[transition-state theory on r2SCAN+rVV10] SiO₂(101) (α-cristobalite) with 4.9 F nm⁻², ligand transfer F* + SiF2Cl2 → Cl* + SiF3Cl, which hands Cl to a top Si atom (originally bonded to 3 O and 1 F), 1.63 nm² surface cell (remark: this method missed its lab check on barriers): log10(rate/s⁻¹) per free site, from the gas at 1 Torr and 150 °C = -19.5, log10(rate/s⁻¹) per free site, from the gas at 1 Torr and 250 °C = -15.7, log10(rate/s⁻¹) per free site, from the gas at 1 Torr and 350 °C = -13.0, log10 k_ads→TS (s⁻¹) at 150 °C, adsorbed state as reactant = -11.9, log10 k_ads→TS (s⁻¹) at 250 °C, adsorbed state as reactant = -7.4, log10 k_ads→TS (s⁻¹) at 350 °C, adsorbed state as reactant = -4.4